When the reaction IrCp(CO)2* + O* → IrCp(CO)* + CO2* on Ir(111) precovered with 7.4 O per nm² (1.61 nm² cell) is calculated with harmonic transition-state theory on RPBE//rev-vdW-DF2 (remark: the barrier may be far too high, as the path may not begin at the reactant's lowest pose; may be too fast, as any rise to the separated fragments isn't counted), the log10 of the forward rate constant in s⁻¹ at 200 °C, per site at unit coverages is 0.5, the log10 of the forward rate constant in s⁻¹ at 300 °C, per site at unit coverages is 2.7 and the log10 of the forward rate constant in s⁻¹ at 400 °C, per site at unit coverages is 4.2.